Simulation summary

Task: estimate the PBE+D3(BJ) result for KLaC2O6 in Pmn21.
Answer: m_h* (harmonic average over directions) 2.179 mₑ

Task: estimate the PBE result for the (101) surface of Hg₂Mg in I4/mmm, #139 (t_film = 10.5 Å) (remark: doubtful: it includes the strain energy of another functional's geometry).
Answer: surface energy 0.44 J m-2

Q: What does r2SCAN give for cadmium incorporated on the aluminum sublattice (11-fold site) in Al₃Pt₂ in P3̄m1, #164 (doped at 1 in 27, biaxially strained by -0.8% in the (0001) plane)?
A: The DOS near E_F (about ±0.4 eV) is 0.183 states/eV per atom.

Task: estimate the r2SCAN result for a neutral missing potassium atom (site 2 of 2) in NbTa₂K₃O₉ in P4/mmm, #123 (30-atom cell, μ_i = μ_i(pure element)) (remark: doubtful: it includes the strain energy of another functional's geometry).
Answer: defect formation enthalpy ΔH_f 4.91 eV

Task: estimate the PBE result for the (010) surface of GeSnO₄ in Cmmm, #65 (t_film = 6.6 Å).
Answer: VBM depth below vacuum 7.68 eV

Task: estimate the r2SCAN result for Ag₂Li in P3̄m1, #164 (remark: doubtful: it includes the strain energy of another functional's geometry).
Answer: E_form -0.09 eV/atom

Task: estimate the SevenNet-0 (machine-learned potential) result for ScIn3O6 in R3.
Answer: incompressibility 156 GPa

Q: What does PBE give for HfSSe in P3m1, #156?
A: The calculated E_g (direct) is 1.660 eV.

Task: estimate the r2SCAN+rVV10 result for barium incorporated on the cesium sublattice in cesium triiodide (CsI₃) in Pnma, #62 (25% Ba doping).
Answer: total spin moment per cell 1 Bohr magnetons and maximum site-projected spin moment 0.348 Bohr magnetons

Task: estimate the PBE result for a neutral O vacancy in CaO in I4/mmm (under +3% of biaxial strain in the (001) plane, 32-atom cell, O-rich).
Answer: defect formation enthalpy ΔH_f 6.49 eV

Task: estimate the PW91 result for Na₂Sb₂TeSe₃ in Pm, #6 (remark: doubtful: it includes the strain energy of another functional's geometry).
Answer: mixing energy relative to NaSbTe₂ and NaSbSe₂ in the R3̄m structure 9.744 meV/atom

Q: What does rev-vdW-DF2 give for antimony incorporated on the sulfur sublattice in Pt₃S₂Se₄ in C2/m, #12 (site fraction 1/6) (remark: doubtful: the average over energy may be far from the value at the Fermi level itself, and can even change the other way)?
A: The DOS near E_F (about ±0.4 eV) is 0.216 states/eV per atom.